{"compound": "aqueous cleavage of the Si-P bond of SiH2(OH)-PH2 (a cluster model of phosphorus-doped silicon) by HF with H3O⁺", "system": "associative route in 1 M pre-associated etchant with 3 extra explicit solvent waters", "method": "ωB97M-V/C-PCM//B3LYP-D4", "remark": "this method missed its lab check", "Gibbs energy of the reactant complex relative to the separated reactants (25 °C) [kJ/mol]": 28.5, "Gibbs energy of the first transition state relative to the separated reactants (Si-F forms and 2 H transfers, 25 °C) [kJ/mol]": 56.0, "Gibbs energy of the first intermediate relative to the separated reactants (adduct, 25 °C) [kJ/mol]": 14.5, "Gibbs energy of the second transition state relative to the separated reactants (H transfer, 25 °C) [kJ/mol]": 38.0, "Gibbs energy of the second intermediate relative to the separated reactants (adduct, 25 °C) [kJ/mol]": -0.5, "Gibbs energy of the third intermediate relative to the separated reactants (adduct, 25 °C) [kJ/mol]": -20.1}
{"compound": "RuTi", "space_group": "Pm-3m, cubic", "system": "Ge diffusion by exchange with a vacancy, occupying the Ti lattice site, associated with a missing Ti atom", "method": "PBEsol on r2SCAN geometries", "remark": "not checked against measurements; an upper bound; activation energies built on it missed their lab check", "migration barrier (in all three dimensions) [eV]": 2.72, "top of the highest hop in which the guest moves (above the lowest guest-vacancy pair) [eV]": 1.94}
{"compound": "ordered Hf0.5Zr0.5O2", "space_group": "Pc, monoclinic", "system": "Ta–vacancy complex (Ta_Hf–V_Hf), ordered alloy, lowest-energy configuration for each charge state", "method": "r2SCAN meta-GGA", "remark": "not checked against measurements", "lowest principal value of the elastic dipole (positive if it expands the crystal) (charge -1, Fermi level at the valence band top) [eV]": -7.3, "middle principal value of the elastic dipole (positive if it expands the crystal) (charge -1, Fermi level at the valence band top) [eV]": 0.3, "highest principal value of the elastic dipole (positive if it expands the crystal) (charge -1, Fermi level at the valence band top) [eV]": 7.1}
{"compound": "the gas-phase oxygen transfer Ir(acac)(cod) + N2O → IrO(acac)(cod) + N2", "system": "acac: acetylacetonate, cod: 1,5-cyclooctadiene", "method": "ωB97X-D3(BJ)", "Ir-O distance (new bond in the first product) [Å]": 1.75, "Ir-O Mayer bond order (new bond in the first product)": 1.79, "Hirshfeld charge on the Ir in the first product [e]": 0.31}
{"compound": "reaction of aqueous OH⁻ with Si(SiH3)3-Cl (a cluster model of Si after halogen etching) that breaks the Si-Cl bond", "system": "associative attack at 1 molar etchant, with 4 more water molecules included explicitly", "method": "r2SCAN-D4/SMD//B3LYP-D4", "remark": "this method missed its lab check; rough, as its top isn't a saddle", "Gibbs energy barrier at 25 °C (largest rise from the reactants or any minimum reached first) [kJ/mol]": 31.1, "log10 of the Eyring rate per bond in s⁻¹ (25 °C, 1 mol/L of etchant)": 7.4}
{"compound": "OH-terminated amorphous SiO2 (4.1 OH nm⁻²)", "system": "reaction O-H* + O-Mg(OH)* → (O)2Mg* + H2O (condensation; following O-H* + MgCp2 → O-Mg(C5H5)* + CpH and then O-Mg(C5H5)* + H2O → O-Mg(OH)* + CpH; the grafted Mg is bonded to one O and two OH of the surface), 1.45 nm² surface cell", "method": "r2SCAN+rVV10", "remark": "one patch of a glass that a learned potential made; the starting surface has a lower form", "highest occupied level of the slab (before the step, relative to vacuum) [eV]": -7.21, "lowest unoccupied level of the slab (before the step, relative to vacuum) [eV]": -1.71, "change in the cell's outward dipole (at the transition state, from the surface before the step) [e Å]": 0.16}
{"compound": "dissociation of adsorbed CH3CH2I into adsorbed C2H5 and I on PF3-precovered Mo(110) (3.6 PF3 per nm²)", "system": "1.12 nm² surface supercell", "method": "harmonic transition-state theory on RPBE//rev-vdW-DF2", "remark": "further bonds break past the saddle", "log10 of the forward rate constant in s⁻¹ (200 °C)": 11.2, "log10 of the forward rate constant in s⁻¹ (300 °C)": 11.4, "log10 of the forward rate constant in s⁻¹ (400 °C)": 11.6, "log10 of the backward rate constant in s⁻¹ (300 °C, per site at unit coverages)": -4.3}
{"compound": "gaseous Mo(vtms)(CO)5⁺", "system": "doublet, cation of: pentacarbonyl(vinyltrimethylsilane)molybdenum", "method": "ωB97X-D3(BJ)", "shortest Mo-C distance (center to ligand) [Å]": 2.073, "longest Mo-C distance (center to ligand) [Å]": 2.398, "smallest C-Mo-C angle [degrees]": 87, "largest C-Mo-C angle [degrees]": 177, "smallest C-Mo-vtms angle [degrees]": 89, "largest C-Mo-vtms angle [degrees]": 175}
{"compound": "α-alumina", "system": "substitutional Be on the Al site, total magnetization (μB): 3 for q = +2, 2 for q = +1", "method": "HISS + one-dimensional multiphonon theory with HSE06 coupling", "remark": "the spin is unsure; the carrier changes its orbital on the way; such values missed their lab check badly, and real capture can be far faster", "direct multiphonon capture cross-section at 300 K (hole capture at charge +1) [cm²]": 2.7e-18}
{"compound": "rhombohedral BaTiO3", "space_group": "R3m", "system": "Ni on Ba's site", "method": "HSE06 hybrid DFT", "distance from the Ni atom to its nearest neighbour, O (charge +2) [Å]": 1.77, "displacement of the Ni atom from the lattice site (charge +2) [Å]": 1.45, "distance from the Ni atom to its nearest neighbour, O (charge +1) [Å]": 1.80, "displacement of the Ni atom from the lattice site (charge +1) [Å]": 1.47, "distance from the Ni atom to its nearest neighbour, O (charge 0) [Å]": 1.95, "displacement of the Ni atom from the lattice site (charge 0) [Å]": 1.23}
{"compound": "monoclinic HfO2", "space_group": "P21/c", "system": "Ca on Hf's site next to N on O's site, charge +2, spin 1/2, on the O site with 3 Hf at a mean 2.08 Å, about C1 symmetry, nucleus: Hf with 6 O at 2.01 to 2.24 Å, 3.14 Å from the atom with the most spin", "method": "HSE06 hybrid DFT", "net spin on the atom (in its Voronoi cell) [electrons]": 0.009, "net s spin on the atom (in its PAW sphere) [electrons]": 0.001, "net p spin on the atom (in its PAW sphere) [electrons]": 0.001, "net d spin on the atom (in its PAW sphere) [electrons]": 0.008}
{"compound": "magnesium oxide", "system": "substitutional vanadium on the Mg site, 1 × 10^20 defects per cm^3, each with charge +1 and 2 unpaired electrons, no phonon scattering by free carriers", "method": "r2SCAN + T-matrix and Boltzmann transport", "remark": "this method missed its lab check on dopants that give free carriers; the defect's scattering is probably a little low; leaves out scattering by the defect's spin or reorientation", "mean phonon-defect scattering rate from the force-constant change alone (2 THz) [ns⁻¹]": 0.038, "mean phonon-defect scattering rate from the force-constant change alone (3 THz) [ns⁻¹]": 0.17, "mean phonon-defect scattering rate from the force-constant change alone (4 THz) [ns⁻¹]": 0.47, "mean phonon-defect scattering rate from the force-constant change alone (6 THz) [ns⁻¹]": 2.8, "mean phonon-defect scattering rate from the force-constant change alone (8 THz) [ns⁻¹]": 20, "mean phonon-defect scattering rate from the force-constant change alone (12 THz) [ns⁻¹]": 87}
{"compound": "amorphous In-Ga-Zn oxide (In:Ga:Zn = 10:1:1)", "system": "O atom (bonded to 3 In and 1 Ga at 1.87 to 2.44 Å), defect-free, quenched sample 7", "method": "LAK on r2SCAN geometries", "remark": "such values missed their lab check; a learned potential made the glass", "quadrupole coupling C_Q of ¹⁷O [MHz]": 3.17}
{"compound": "single interstitial Ir atom in a-Ta3N5", "system": "charge q = +2, EF − E_VBM = Eg/2, mean of the per-cell minimum-energy sites", "method": "r2SCAN meta-GGA", "remark": "not checked against measurements; a learned potential made the glass; charge or spin leaves the guest in some cells", "solution energy (against bulk Ir) [eV]": 0.30, "solution energy (against a free Ir atom) [eV]": -6.80}
{"compound": "Mg_i in a-SiOCN:H (11% H)", "system": "0 charge state, average over supercells", "method": "HSE06 on r2SCAN geometries", "remark": "not checked against measurements; the glass is a bond-switching model; a lower path may be missing", "barrier to migrate 10 Å from its lowest site [eV]": 2.25}
{"compound": "zinc oxide", "system": "S–vacancy complex (S_O–V_O), charge +1, spin 1/2, about Cs symmetry, nucleus: S with 4 Zn at 2.24 to 2.30 Å, part of the defect, 2.24 Å from the atom with the most spin", "method": "DD-PBE0 on HSE06 geometries", "remark": "this charge is never the stable one; the isotropic part lacks core polarization", "isotropic ³³S hyperfine coupling a [MHz]": 19.0, "axial ³³S hyperfine coupling b (A∥ = a + 2b) [MHz]": 5.00}